DFT results

According to DFT-HSE06, an O vacancy with added H and F near the interface of amorphous SiO2 on amorphous InGaZnO4 (0.8 Å into the amorphous InGaZnO4 from interface 1) (remark: one site in one model; shallow levels aren't counted) has a charge state stable throughout the band gap of amorphous InGaZnO4 of 2 e.